According to r²SCAN+rVV10, a film of Al (110) on AlInP2 (112) [zincblende (110)] has a shortest distance across of 2.35 Å and an interface dipole of -0.568 eV.

According to r²SCAN+rVV10, a film of HoHg (110) on IrF3 (01-12) has a shortest distance across of 2.16 Å and an interface dipole of -3.26 eV.